DFT results

At the SevenNet-l3i5 (machine-learned potential) level, ordered GeHf0.5Zr0.5O3 in #123 shows a formation energy from the elements of -2.03 eV atom⁻¹.